Relaxed structures from a DFT study of F on N's site at the perfect basal screw dislocation in GaN (P63mc)

They can include metastable forms and reference structures, such as a clean host or a free molecule. Learned potentials proposed many of the starting structures, and made any amorphous part.

The defect in the dipole's cell (FGa288N287, charge +1, net moment 1 μB), relaxed in r2SCAN:
576
Lattice="16.6421 -15.5336 1.5917 16.5744 15.5336 -1.592 0 0 12.7345" pbc="T T T"
N 23.269 7.446 -0.705
Ga 10.373 8.064 -0.615
N 12.212 7.444 -0.466
Ga 21.431 8.099 -0.529
N 21.436 10.048 -0.5
Ga 12.221 10.66 -0.467
N 21.414 4.914 -0.438
Ga 12.222 5.492 -0.414
N 17.74 7.461 -0.414
Ga 15.899 8.091 -0.398
N 15.903 10.041 -0.392
Ga 17.741 10.683 -0.393
Ga 21.349 2.993 -0.308
N 15.905 4.864 -0.32
Ga 17.737 5.515 -0.336
N 17.736 12.632 -0.314
Ga 15.901 13.264 -0.281
N 12.204 2.262 -0.189
N 17.724 2.275 -0.158
Ga 15.887 2.916 -0.157
N 15.923 -0.32 0.128
N 21.374 -0.321 0.121
Ga 17.742 0.33 0.098
Ga 12.237 0.317 0.175
N 3.86 2.277 0.216
Ga 29.746 2.914 0.201
N 17.765 -2.904 0.321
Ga 15.922 -2.27 0.294
N 12.244 -2.918 0.384
Ga 21.453 -2.278 0.419
N 10.428 -0.323 0.374
N 26.005 2.242 0.353
Ga 10.411 -2.267 0.528
N 10.402 -5.496 0.647
Ga 7.609 2.903 0.566
N 7.612 4.855 0.62
Ga 26.045 5.496 0.611
Ga 23.297 -4.887 0.669
N 23.298 -2.896 0.69
Ga 6.7 -4.843 0.93
N 24.214 4.828 0.941
Ga 24.201 8.093 0.866
N 27.024 -5.515 0.965
N 6.69 -2.89 0.962
Ga 24.225 2.876 0.953
Ga 9.443 5.483 0.974
N 9.433 7.442 0.967
Ga 27.029 -2.287 1.112
N 20.502 7.467 1.081
Ga 13.139 8.079 1.133
N 13.143 10.03 1.129
Ga 20.506 10.683 1.11
N 28.856 -2.918 1.238
Ga 4.855 -2.268 1.176
N 9.392 2.249 1.243
N 13.148 4.856 1.2
Ga 20.498 5.525 1.172
N 14.979 7.451 1.194
Ga 18.661 8.1 1.172
N 18.666 10.047 1.188
Ga 14.983 10.671 1.204
N 27.01 -0.327 1.344
Ga 6.644 0.352 1.321
N 20.484 2.279 1.337
N 18.668 4.872 1.259
Ga 14.982 5.501 1.26
N 14.98 12.622 1.297
Ga 18.662 13.268 1.286
N 4.838 -0.318 1.397
N 14.968 2.268 1.449
Ga 13.133 2.909 1.393
Ga 18.644 2.925 1.41
N 32.538 -0.319 1.477
Ga 1.153 0.328 1.493
Ga 28.874 0.316 1.451
N 15 -13.265 1.736
N 18.7 -0.315 1.71
Ga 14.993 0.321 1.701
Ga 20.516 0.351 1.71
Ga 18.68 -12.613 1.761
N 13.173 -0.324 1.782
N 28.812 2.259 1.789
Ga 4.795 2.926 1.847
N 18.695 -10.662 1.919
Ga 15.013 -10.031 1.925
N 15.005 -2.911 1.901
Ga 13.166 -2.273 1.95
Ga 18.685 -2.268 1.903
Ga 26.997 2.935 1.92
N 13.175 -10.676 1.988
Ga 20.531 -10.026 2.006
N 15.005 -8.082 1.994
Ga 18.689 -7.443 2.012
N 18.694 -5.49 2
Ga 15.004 -4.86 1.991
N 20.531 -2.901 2.012
Ga 9.443 0.319 1.957
N 6.59 2.245 2.031
N 20.529 -8.076 2.102
Ga 13.165 -7.446 2.057
N 13.168 -5.499 2.07
Ga 20.53 -4.863 2.079
N 9.461 -8.091 2.225
N 9.462 -2.904 2.161
N 26.991 4.858 2.166
Ga 6.662 5.485 2.203
Ga 24.237 -7.461 2.316
N 24.246 -5.485 2.3
Ga 9.471 -4.852 2.251
Ga 24.259 -2.559 2.314
F 24.426 -0.521 2.34
N 7.633 -5.49 2.499
Ga 7.64 -2.253 2.543
Ga 23.278 5.493 2.542
N 23.272 7.44 2.477
Ga 26.113 -4.914 2.556
N 10.388 4.849 2.604
Ga 10.373 8.063 2.579
N 26.096 -2.942 2.667
N 23.251 2.141 2.684
N 21.447 4.854 2.749
N 12.213 7.443 2.719
Ga 21.435 8.098 2.655
N 21.438 10.046 2.684
Ga 12.226 10.652 2.722
N 3.923 -2.9 2.768
N 7.687 -0.31 2.759
Ga 10.376 2.904 2.833
Ga 12.221 5.492 2.769
Ga 17.739 5.509 2.846
N 17.74 7.456 2.769
Ga 15.9 8.089 2.786
N 15.904 10.038 2.792
Ga 17.743 10.68 2.791
Ga 29.791 -2.279 2.855
Ga 21.43 2.907 2.888
N 15.906 4.862 2.863
N 17.739 12.63 2.87
Ga 15.904 13.263 2.905
N 29.792 -0.326 3.033
Ga 3.903 0.34 3.038
Ga 26.339 0.395 3.013
N 12.203 2.261 2.994
N 17.726 2.271 3.02
Ga 15.89 2.914 3.023
N 2.079 -0.316 3.059
Ga 31.625 0.322 3.088
N 17.757 -13.26 3.331
Ga 15.928 -12.618 3.341
N 15.93 -0.321 3.306
N 21.499 -0.339 3.345
Ga 17.752 0.326 3.272
Ga 12.236 0.316 3.357
N 3.86 2.276 3.399
Ga 29.752 2.916 3.39
N 15.935 -10.67 3.504
Ga 17.772 -10.027 3.516
N 17.767 -2.906 3.501
Ga 15.924 -2.271 3.476
N 26.047 2.248 3.54
N 21.461 -10.656 3.601
Ga 12.256 -10.027 3.601
N 17.768 -8.077 3.597
Ga 15.927 -7.444 3.585
N 15.93 -5.495 3.584
Ga 17.765 -4.859 3.582
N 12.243 -2.919 3.567
Ga 21.454 -2.293 3.61
N 10.428 -0.324 3.557
Ga 23.243 0.387 3.627
N 12.238 -8.082 3.657
Ga 21.456 -7.458 3.71
N 21.457 -5.501 3.69
Ga 12.241 -4.864 3.667
Ga 10.411 -2.267 3.711
Ga 7.608 2.902 3.75
Ga 10.397 -7.446 3.802
N 10.402 -5.498 3.829
N 7.611 4.854 3.805
Ga 26.059 5.5 3.8
N 23.3 -8.088 3.887
Ga 23.293 -4.91 3.894
N 23.281 -2.936 3.885
Ga 24.203 8.092 4.049
Ga 6.701 -4.842 4.114
N 6.69 -2.89 4.145
Ga 24.243 2.909 4.15
N 24.226 4.839 4.122
N 27.025 -5.515 4.163
Ga 9.444 5.48 4.159
N 9.434 7.435 4.153
Ga 27.047 -2.3 4.317
Ga 20.505 5.507 4.341
N 20.505 7.454 4.256
Ga 13.139 8.078 4.32
N 13.145 10.028 4.317
Ga 20.507 10.683 4.293
N 28.87 -2.931 4.421
Ga 4.855 -2.268 4.36
N 9.392 2.248 4.426
N 13.147 4.856 4.383
N 18.669 4.867 4.439
Ga 14.981 5.5 4.442
N 14.979 7.449 4.377
Ga 18.664 8.094 4.352
N 18.668 10.043 4.371
Ga 14.984 10.669 4.389
Ga 6.644 0.352 4.504
N 20.479 2.258 4.516
N 14.984 12.619 4.482
Ga 18.663 13.268 4.47
N 27.116 -0.355 4.553
N 4.838 -0.318 4.58
N 14.967 2.267 4.628
Ga 13.132 2.909 4.575
Ga 18.647 2.919 4.585
N 32.543 -0.32 4.664
Ga 1.156 0.328 4.678
Ga 28.927 0.317 4.673
N 15.005 -13.265 4.92
Ga 18.68 -12.613 4.944
N 18.69 -0.324 4.887
Ga 14.993 0.32 4.878
Ga 20.503 0.327 4.89
N 13.173 -0.325 4.962
N 28.832 2.26 4.981
Ga 4.795 2.925 5.032
N 18.694 -10.662 5.102
Ga 15.016 -10.03 5.109
N 15.006 -2.911 5.083
Ga 13.166 -2.273 5.132
Ga 18.683 -2.276 5.087
Ga 9.443 0.318 5.14
N 13.177 -10.674 5.17
Ga 20.531 -10.026 5.192
N 15.005 -8.082 5.177
Ga 13.166 -7.445 5.242
Ga 18.689 -7.444 5.197
N 18.691 -5.492 5.184
Ga 15.005 -4.86 5.174
N 20.525 -2.907 5.2
N 24.327 -0.334 5.201
N 6.59 2.244 5.215
Ga 27.015 2.92 5.153
N 20.529 -8.076 5.29
N 13.168 -5.499 5.254
Ga 20.527 -4.865 5.267
N 9.462 -2.905 5.344
N 9.465 -8.089 5.41
Ga 9.471 -4.852 5.434
N 26.998 4.854 5.354
Ga 6.661 5.483 5.389
Ga 24.239 -7.469 5.507
N 24.248 -5.51 5.49
Ga 24.26 -2.284 5.467
N 7.634 -5.492 5.682
Ga 26.086 -4.878 5.74
Ga 7.64 -2.253 5.727
Ga 23.27 5.497 5.727
N 23.27 7.444 5.658
N 26.075 -2.921 5.846
N 10.388 4.848 5.788
Ga 10.369 8.073 5.76
Ga 21.432 8.096 5.833
N 7.687 -0.311 5.942
N 23.2 2.222 5.853
N 21.431 4.871 5.932
N 12.209 7.445 5.903
N 17.74 7.456 5.95
N 21.437 10.045 5.866
Ga 12.216 10.659 5.903
N 3.924 -2.9 5.952
Ga 29.795 -2.284 6.045
Ga 10.376 2.903 6.017
N 15.904 4.863 6.045
Ga 12.219 5.494 5.953
Ga 17.738 5.509 6.024
Ga 15.9 8.089 5.969
N 15.905 10.038 5.977
Ga 17.743 10.68 5.973
Ga 26.081 0.321 6.105
Ga 21.398 2.927 6.071
N 17.74 12.629 6.054
Ga 15.905 13.263 6.09
N 2.081 -0.316 6.244
N 29.817 -0.335 6.239
Ga 3.905 0.34 6.223
N 12.203 2.26 6.176
N 17.721 2.27 6.196
Ga 15.885 2.914 6.203
Ga 31.637 0.322 6.284
Ga 17.74 0.326 6.447
N 17.759 -13.259 6.515
Ga 15.931 -12.618 6.527
N 15.921 -0.322 6.486
N 21.448 -0.326 6.537
Ga 12.235 0.315 6.539
Ga 23.249 0.349 6.608
N 3.861 2.276 6.584
Ga 29.76 2.916 6.584
N 15.935 -10.669 6.688
Ga 17.772 -10.027 6.7
N 17.764 -2.908 6.685
Ga 15.922 -2.272 6.659
N 10.427 -0.324 6.739
N 26.009 2.246 6.715
N 21.461 -10.657 6.785
Ga 12.26 -10.028 6.787
N 12.239 -8.082 6.841
N 17.767 -8.077 6.782
Ga 15.927 -7.444 6.77
N 15.929 -5.495 6.768
Ga 17.764 -4.86 6.766
N 12.243 -2.918 6.75
Ga 21.458 -2.283 6.792
Ga 21.463 -7.449 6.895
N 21.468 -5.492 6.873
Ga 12.242 -4.863 6.851
Ga 10.411 -2.267 6.894
Ga 7.609 2.901 6.934
Ga 10.4 -7.444 6.988
N 10.402 -5.496 7.013
N 23.296 -2.898 7.036
N 7.612 4.852 6.989
Ga 26.055 5.504 6.985
N 23.3 -8.094 7.074
Ga 23.305 -4.861 7.054
Ga 24.202 8.094 7.231
N 27.016 -5.506 7.34
Ga 6.701 -4.843 7.296
N 6.691 -2.891 7.329
Ga 24.221 2.926 7.31
N 24.219 4.861 7.304
Ga 9.443 5.484 7.341
N 9.43 7.44 7.334
N 20.5 7.466 7.439
Ga 4.856 -2.268 7.544
Ga 27.031 -2.276 7.485
Ga 20.492 5.524 7.52
Ga 13.137 8.081 7.501
Ga 18.66 8.099 7.535
N 13.141 10.031 7.498
Ga 20.506 10.684 7.475
N 28.857 -2.925 7.603
N 9.393 2.247 7.611
N 13.146 4.857 7.566
N 18.659 4.875 7.622
Ga 14.979 5.501 7.624
N 14.977 7.451 7.56
N 18.666 10.047 7.555
Ga 14.98 10.672 7.57
N 27.049 -0.33 7.67
Ga 6.645 0.351 7.688
N 20.454 2.278 7.701
N 14.977 12.622 7.664
Ga 18.662 13.269 7.654
N 4.839 -0.318 7.765
Ga 28.865 0.316 7.83
N 14.964 2.268 7.81
Ga 13.13 2.91 7.758
Ga 18.626 2.929 7.766
N 32.55 -0.322 7.855
Ga 1.159 0.329 7.865
Ga 20.46 0.347 8.046
N 15.012 -13.264 8.107
Ga 18.682 -12.612 8.129
N 13.168 -0.325 8.145
N 18.661 -0.322 8.068
Ga 14.987 0.32 8.059
N 28.814 2.262 8.158
Ga 4.795 2.926 8.215
N 18.696 -10.661 8.286
Ga 15.017 -10.03 8.294
N 15.004 -2.912 8.266
Ga 13.165 -2.273 8.316
Ga 18.682 -2.274 8.269
Ga 9.444 0.318 8.324
Ga 26.989 2.91 8.315
N 13.18 -10.673 8.357
Ga 20.533 -10.023 8.375
N 15.006 -8.081 8.362
Ga 13.166 -7.445 8.427
Ga 18.691 -7.443 8.38
N 13.167 -5.499 8.438
N 18.694 -5.491 8.367
Ga 15.003 -4.861 8.357
Ga 20.532 -4.861 8.446
N 20.526 -2.903 8.384
N 24.318 -0.323 8.365
N 6.59 2.244 8.4
N 20.532 -8.072 8.472
N 9.463 -2.903 8.528
N 26.992 4.851 8.536
N 9.465 -8.084 8.592
Ga 9.471 -4.851 8.618
Ga 24.25 -2.268 8.644
Ga 6.662 5.486 8.569
Ga 24.236 -7.453 8.686
N 24.243 -5.491 8.665
N 23.267 7.455 8.842
N 7.634 -5.489 8.865
Ga 26.083 -4.865 8.918
Ga 7.64 -2.253 8.911
Ga 23.265 5.509 8.908
Ga 10.369 8.074 8.938
N 26.07 -2.908 9.028
N 23.175 2.3 9.009
N 10.388 4.849 8.971
Ga 21.43 8.103 9.016
N 21.436 10.051 9.05
N 3.923 -2.9 9.135
N 7.688 -0.311 9.126
N 21.419 4.899 9.115
Ga 12.22 5.495 9.136
N 12.209 7.447 9.086
N 17.738 7.462 9.134
Ga 12.215 10.662 9.083
Ga 29.786 -2.277 9.221
Ga 10.377 2.904 9.2
Ga 21.365 2.967 9.246
N 15.9 4.865 9.229
Ga 17.731 5.516 9.208
Ga 15.898 8.092 9.152
N 15.902 10.041 9.159
Ga 17.74 10.683 9.156
N 17.735 12.632 9.237
Ga 26.057 0.317 9.266
Ga 15.899 13.265 9.271
N 2.082 -0.316 9.431
N 29.791 -0.327 9.401
Ga 3.905 0.341 9.407
N 12.204 2.261 9.362
N 17.711 2.275 9.382
Ga 15.877 2.917 9.388
Ga 31.617 0.322 9.458
Ga 17.719 0.329 9.627
Ga 23.136 0.442 9.574
N 17.762 -13.259 9.7
Ga 15.933 -12.617 9.713
N 15.907 -0.322 9.67
N 21.401 -0.314 9.705
Ga 12.237 0.316 9.725
Ga 15.919 -2.272 9.842
N 3.862 2.276 9.768
Ga 29.747 2.914 9.759
N 15.937 -10.669 9.873
Ga 17.773 -10.026 9.884
Ga 17.764 -4.86 9.948
N 12.244 -2.917 9.935
N 17.761 -2.908 9.868
N 10.428 -0.323 9.925
N 25.993 2.246 9.896
N 21.462 -10.656 9.967
Ga 12.253 -10.031 9.97
N 12.237 -8.083 10.025
N 17.768 -8.076 9.965
Ga 15.927 -7.444 9.954
N 15.928 -5.495 9.952
Ga 12.242 -4.863 10.035
Ga 21.459 -2.277 9.974
Ga 21.464 -7.445 10.077
N 21.471 -5.486 10.056
Ga 10.411 -2.267 10.079
Ga 7.609 2.903 10.117
Ga 10.399 -7.441 10.171
N 10.402 -5.494 10.197
Ga 23.307 -4.846 10.231
N 23.301 -2.877 10.235
N 7.612 4.854 10.171
Ga 26.054 5.506 10.164
N 23.301 -8.09 10.254
Ga 24.201 8.093 10.417
N 27.016 -5.505 10.517
Ga 6.701 -4.842 10.48
N 6.691 -2.89 10.513
Ga 24.22 2.943 10.476
N 24.217 4.874 10.484
Ga 9.443 5.483 10.523
N 9.432 7.439 10.515
N 20.498 7.478 10.624
Ga 4.856 -2.268 10.727
Ga 27.027 -2.272 10.662
Ga 20.484 5.541 10.706
N 14.978 7.452 10.745
Ga 13.138 8.082 10.684
Ga 18.657 8.105 10.72
N 13.141 10.033 10.68
N 18.664 10.051 10.739
Ga 20.505 10.684 10.66
N 28.855 -2.922 10.785
N 27.041 -0.325 10.848
N 9.393 2.249 10.794
N 13.147 4.857 10.75
N 18.655 4.881 10.805
Ga 14.98 5.502 10.811
Ga 14.98 10.673 10.753
N 14.974 12.624 10.848
Ga 18.661 13.269 10.836
N 4.84 -0.318 10.949
Ga 6.645 0.352 10.872
N 20.444 2.29 10.883
Ga 13.132 2.909 10.944
N 32.536 -0.319 11.033
Ga 1.151 0.328 11.046
Ga 28.855 0.318 10.998
N 14.968 2.269 11
Ga 18.614 2.937 10.951
N 18.635 -0.324 11.246
Ga 20.41 0.359 11.214
N 15.003 -13.264 11.288
Ga 18.682 -12.612 11.314
N 13.172 -0.324 11.333
Ga 14.992 0.321 11.251
N 28.808 2.263 11.339
Ga 4.796 2.926 11.399
N 13.177 -10.674 11.54
N 18.696 -10.661 11.471
Ga 15.014 -10.03 11.477
N 15.005 -8.081 11.545
Ga 15.004 -4.86 11.542
N 15.005 -2.911 11.452
Ga 13.166 -2.272 11.501
Ga 18.677 -2.276 11.451
Ga 9.444 0.319 11.508
Ga 26.981 2.907 11.486
Ga 20.533 -10.023 11.557
Ga 13.165 -7.446 11.61
Ga 18.69 -7.442 11.563
N 13.168 -5.499 11.622
N 18.692 -5.489 11.551
Ga 20.529 -4.861 11.625
N 20.526 -2.902 11.565
N 6.591 2.245 11.583
N 20.531 -8.072 11.653
N 9.463 -2.904 11.712
N 24.391 -0.357 11.741
N 26.987 4.848 11.718
N 9.464 -8.083 11.775
N 24.246 -5.493 11.842
Ga 9.471 -4.852 11.802
Ga 6.663 5.487 11.753
Ga 24.238 -7.458 11.864
Ga 24.271 -2.272 11.852
N 7.633 -5.489 12.05
Ga 26.091 -4.875 12.099
Ga 7.64 -2.253 12.094
Ga 23.269 5.497 12.098
N 26.086 -2.924 12.218
N 23.167 2.351 12.166
N 10.388 4.851 12.155
N 3.923 -2.899 12.319
N 7.688 -0.31 12.31
Ga 29.782 -2.279 12.401
Ga 10.376 2.905 12.384
Ga 26.07 0.324 12.464
Ga 23.011 0.503 12.532
N 2.079 -0.315 12.611
N 29.775 -0.327 12.581
Ga 3.904 0.341 12.589
Ga 31.612 0.321 12.64
N 17.757 -13.259 12.883
Ga 15.928 -12.619 12.893
N 15.935 -10.67 13.056
Ga 17.772 -10.027 13.067
N 17.768 -8.076 13.148
Ga 15.927 -7.444 13.137
N 15.93 -5.494 13.136
Ga 17.765 -4.857 13.133
N 21.463 -10.655 13.151
Ga 12.249 -10.033 13.153
N 12.236 -8.085 13.209
N 21.462 -5.492 13.238
Ga 12.241 -4.863 13.219
Ga 21.459 -7.452 13.26
N 23.301 -8.086 13.437
Ga 10.398 -7.444 13.355
